Calculations on AlAsO3 (aluminum arsenite) in R-3 with rev-vdW-DF2 yield a calculated band gap E_g of 3.86 eV.
Calculations on Pt2Te3 in R-3m with HSE06 yield a calculated band gap E_g of 0.00 eV.
Calculations on Sr15SnNb8O24N8 in Cm with r²SCAN yield a calculated band gap E_g of 0.92 eV.
With HSEsol, we obtain for wurtz-stannite MgCu2SiS4 a calculated band gap E_g of 3.08 eV. Measurements on MgCu2SiS4 (Pmn21) find a band gap of 3.2 eV (orthorhombic).